Relaxed structures from a DFT study of these cases:
- dicarbonyl(cyclopentadienyl)(ethyl)ruthenium adsorbed on a full inhibitor layer of bis(dimethylamino)dimethylsilane (bound by SiMe2(NMe2)2 → SiC4H12N* + C2H6N*; 1.1 per nm²) on bare TiN(100)
- the reaction RuCpEt(CO)2 → Ru(C5H5)Et(CO)* + CO* (RuCpEt(CO)2 = dicarbonyl(cyclopentadienyl)(ethyl)ruthenium) at a full inhibitor layer of bis(dimethylamino)dimethylsilane (bound by SiMe2(NMe2)2 → SiC4H12N* + C2H6N*; 1.1 per nm²) on bare TiN(100)
- the reaction RuCpEt(CO)2 → Ru(C5H5)(CO)2* + Et* (RuCpEt(CO)2 = dicarbonyl(cyclopentadienyl)(ethyl)ruthenium) at a full inhibitor layer of bis(dimethylamino)dimethylsilane (bound by SiMe2(NMe2)2 → SiC4H12N* + C2H6N*; 1.1 per nm²) on bare TiN(100)
- the reaction [C2H6N]* + RuCpEt(CO)2 → [C2H6N]Ru(C5H5)Et(CO)* + CO (RuCpEt(CO)2 = dicarbonyl(cyclopentadienyl)(ethyl)ruthenium) at a full inhibitor layer of bis(dimethylamino)dimethylsilane (bound by SiMe2(NMe2)2 → SiC4H12N* + C2H6N*; 1.1 per nm²) on bare TiN(100)
- dicarbonyl(cyclopentadienyl)(ethyl)ruthenium adsorbed on a full inhibitor layer of bis(dimethylamino)dimethylsilane (bound by SiMe2(NMe2)2 → SiC4H12N* + C2H6N*; 1.1 per nm²), less one molecule per cell, on bare TiN(100)
- the reaction RuCpEt(CO)2 → Ru(C5H5)Et(CO)* + CO* (RuCpEt(CO)2 = dicarbonyl(cyclopentadienyl)(ethyl)ruthenium) at a full inhibitor layer of bis(dimethylamino)dimethylsilane (bound by SiMe2(NMe2)2 → SiC4H12N* + C2H6N*; 1.1 per nm²), less one molecule per cell, on bare TiN(100)
- the reaction RuCpEt(CO)2 → Ru(C5H5)(CO)2* + Et* (RuCpEt(CO)2 = dicarbonyl(cyclopentadienyl)(ethyl)ruthenium) at a full inhibitor layer of bis(dimethylamino)dimethylsilane (bound by SiMe2(NMe2)2 → SiC4H12N* + C2H6N*; 1.1 per nm²), less one molecule per cell, on bare TiN(100)
- the reaction [C2H6N]* + RuCpEt(CO)2 → [C2H6N]Ru(C5H5)Et(CO)* + CO (RuCpEt(CO)2 = dicarbonyl(cyclopentadienyl)(ethyl)ruthenium) at a full inhibitor layer of bis(dimethylamino)dimethylsilane (bound by SiMe2(NMe2)2 → SiC4H12N* + C2H6N*; 1.1 per nm²), less one molecule per cell, on bare TiN(100)

They can include metastable forms and reference structures, such as a clean host or a free molecule. Learned potentials proposed many of the starting structures, and made any amorphous part.

A slab (C14H28N82ORuSiTi80), relaxed in r2SCAN+rVV10 with the first 80 atoms held:
207
Lattice="13.3585 0 0 0 13.3585 0 0 0 27.5" pbc="T T F"
N 0 0 6
N 6.679 0 6
Ti 4.676 0.668 6
Ti 11.355 0.668 6
N 2.672 1.336 6
N 9.351 1.336 6
Ti 0.668 2.004 6
Ti 7.347 2.004 6
N 5.343 2.672 6
N 12.023 2.672 6
Ti 3.34 3.34 6
Ti 10.019 3.34 6
N 1.336 4.008 6
N 8.015 4.008 6
Ti 6.011 4.676 6
Ti 12.691 4.676 6
N 4.008 5.343 6
N 10.687 5.343 6
Ti 2.004 6.011 6
Ti 8.683 6.011 6
N 0 6.679 6
N 6.679 6.679 6
Ti 4.676 7.347 6
Ti 11.355 7.347 6
N 2.672 8.015 6
N 9.351 8.015 6
Ti 0.668 8.683 6
Ti 7.347 8.683 6
N 5.343 9.351 6
N 12.023 9.351 6
Ti 3.34 10.019 6
Ti 10.019 10.019 6
N 1.336 10.687 6
N 8.015 10.687 6
Ti 6.011 11.355 6
Ti 12.691 11.355 6
N 4.008 12.023 6
N 10.687 12.023 6
Ti 2.004 12.691 6
Ti 8.683 12.691 6
Ti 0 0 8.112
Ti 6.679 0 8.112
N 4.676 0.668 8.112
N 11.355 0.668 8.112
Ti 2.672 1.336 8.112
Ti 9.351 1.336 8.112
N 0.668 2.004 8.112
N 7.347 2.004 8.112
Ti 5.343 2.672 8.112
Ti 12.023 2.672 8.112
N 3.34 3.34 8.112
N 10.019 3.34 8.112
Ti 1.336 4.008 8.112
Ti 8.015 4.008 8.112
N 6.011 4.676 8.112
N 12.691 4.676 8.112
Ti 4.008 5.343 8.112
Ti 10.687 5.343 8.112
N 2.004 6.011 8.112
N 8.683 6.011 8.112
Ti 0 6.679 8.112
Ti 6.679 6.679 8.112
N 4.676 7.347 8.112
N 11.355 7.347 8.112
Ti 2.672 8.015 8.112
Ti 9.351 8.015 8.112
N 0.668 8.683 8.112
N 7.347 8.683 8.112
Ti 5.343 9.351 8.112
Ti 12.023 9.351 8.112
N 3.34 10.019 8.112
N 10.019 10.019 8.112
Ti 1.336 10.687 8.112
Ti 8.015 10.687 8.112
N 6.011 11.355 8.112
N 12.691 11.355 8.112
Ti 4.008 12.023 8.112
Ti 10.687 12.023 8.112
N 2.004 12.691 8.112
N 8.683 12.691 8.112
Ti 4.691 0.665 10.199
Ti 11.354 0.667 10.211
N 2.679 1.332 10.245
N 9.35 1.333 10.237
Ti 0.669 2 10.222
Ti 7.332 1.986 10.237
N 5.342 2.667 10.224
N 12.023 2.671 10.236
Ti 3.347 3.327 10.224
Ti 10.023 3.342 10.211
N 1.336 4.008 10.236
N 8.018 4.008 10.229
Ti 6.008 4.67 10.22
Ti 12.688 4.677 10.212
N 4.005 5.35 10.225
N 10.687 5.346 10.234
Ti 2 6.015 10.211
Ti 8.683 6.021 10.209
N 0.001 6.679 10.236
N 6.681 6.684 10.228
Ti 11.361 7.347 10.22
Ti 4.687 7.367 10.214
N 2.673 8.016 10.223
N 9.346 8.019 10.235
Ti 0.672 8.682 10.214
Ti 7.324 8.704 10.233
N 12.019 9.353 10.237
Ti 3.364 10.018 10.227
Ti 10.003 10.021 10.215
N 1.34 10.686 10.236
Ti 12.689 11.355 10.212
N 10.68 12.023 10.24
Ti 2.012 12.694 10.232
N 13.356 13.356 10.238
N 5.344 9.356 10.283
N 8.011 10.685 10.261
Ti 6.02 11.352 10.29
N 4.017 12.025 10.258
Ti 8.654 12.682 10.253
N 6.674 13.353 10.274
Ti 2.582 1.356 12.237
Ti 9.376 1.358 12.226
Ti 12.033 2.673 12.23
Ti 5.362 2.793 12.232
Ti 1.335 4.023 12.224
Ti 8.041 4.018 12.209
Ti 10.688 5.342 12.225
Ti 3.983 5.36 12.204
Ti -0.001 6.677 12.229
Ti 6.685 6.659 12.237
Ti 2.66 8.013 12.224
Ti 9.358 8.007 12.221
Ti 12.026 9.352 12.224
Ti 1.314 10.687 12.221
Ti 10.679 12.026 12.231
Ti 13.347 13.344 12.23
N 7.354 2.025 12.345
N 4.668 7.327 12.315
N 7.348 8.657 12.348
N 3.323 10.014 12.336
N 10.044 10.005 12.331
Ti 8.021 10.652 12.33
Ti 3.982 11.941 12.259
N 11.361 0.67 12.383
N 0.665 2.005 12.4
N 10.026 3.344 12.389
N 3.327 3.352 12.367
N 6.016 4.693 12.375
N 12.69 4.68 12.384
N 1.998 6.014 12.379
N 8.694 6.011 12.351
N 11.355 7.346 12.385
N 0.659 8.683 12.383
Ti 5.32 9.301 12.434
N 6.001 11.352 12.449
N 12.685 11.351 12.383
N 2.001 12.687 12.402
N 8.709 12.695 12.418
Ti 6.801 13.341 12.366
N 4.643 0.71 12.762
H 6.495 7.077 14.321
Si 4.962 0.996 14.438
H 5.569 3.563 14.464
H 2.883 8.074 14.479
O 8.335 10.264 14.544
N 6.633 0.42 14.747
H 7.53 2.348 14.719
H 3.067 10.3 14.67
H 4.26 6.974 14.77
N 4.758 9.036 14.816
C 4.962 2.81 14.982
H 3.939 3.186 15.017
C 3.834 7.934 15.049
H 4.602 11.123 14.972
H 8.625 1.001 15.071
H 8.284 5.397 15.078
H 8.922 7.04 15.132
C 7.615 1.398 15.237
C 7.547 9.64 15.182
C 4.022 10.236 15.212
H 6.217 11.754 15.198
H 3.232 12.674 15.207
C 6.762 6.938 15.382
C 3.678 0.238 15.575
C 8.159 6.379 15.558
H 7.82 12.303 15.638
C 6.77 12.594 15.6
H 2.863 0.963 15.674
H 6.026 6.231 15.783
H 5.354 2.788 16.006
H 3.501 7.885 16.096
H 7.502 1.565 16.317
Ru 6.402 8.831 16.256
H 3.788 10.267 16.283
H 4.07 0.054 16.579
H 8.396 6.257 16.617
H 6.431 12.792 16.627
H 7.955 10.528 18.03
H 5.308 11.062 18.049
C 7.16 9.8 18.097
C 5.766 10.087 18.101
C 7.339 8.388 18.234
C 5.086 8.841 18.24
C 6.036 7.809 18.338
H 8.28 7.871 18.326
H 4.014 8.71 18.254
H 5.818 6.756 18.433
